Computed values

Calculations on the reaction MoOF3* + H2 → MoHOF2* + HF on amorphous SiO2 with 4.1 OH/nm², functionalized by O-H* + MoOF4 → O-MoOF3* + HF (supercell area of 1.45 nm²) with r2SCAN+rVV10 (remark: one patch of a glass that a learned potential made; the slab has a lower form) yield a length of the new Mo-H bond in the product of 1.70 Å.
Calculations on the reaction MoOCl3* + H2 → MoHOCl2* + HCl on a-HfO2 (6.7 OH/nm²) after dissociative adsorption of MoOCl4 into MoOCl3* and Cl* (supercell area of 1.19 nm²) with r2SCAN+rVV10 (remark: one patch of a glass that a learned potential made; other bonds change too; the precursor's own reaction is doubtful; the reference surface relaxed to a lower form) yield a length of the new Mo-H bond in the product of 1.72 Å.
Calculations on the reaction MoO2Cl* + H2 → MoHO2* + HCl on (0001) face of AlN with NH2 on three quarters of the surface aluminum atoms and NH3 on the remainder, after MoO2Cl2 converts one N-H* site to N-MoO2Cl* with loss of HCl (supercell area of 1.00 nm²) with r2SCAN+rVV10 (remark: the polar slab has an unscreened field; the precursor's own reaction is doubtful; the reference surface relaxed to a lower form) yield a length of the new Mo-H bond in the product of 1.74 Å.
With r2SCAN+rVV10, we obtain for the reaction MoCl4* + H2 → MoHCl3* + HCl on a-Si3N4 (4.3 NH2/nm², 4.3 NH/nm²) after the reaction N-H* + MoCl5 → N-MoCl4* + HCl (supercell area of 1.16 nm²) (remark: its edge-sharing tetrahedra may be unusually reactive; one patch of a glass that a learned potential made; the precursor's own reaction is doubtful; the slab has a lower form) a length of the new Mo-H bond in the product of 1.65 Å.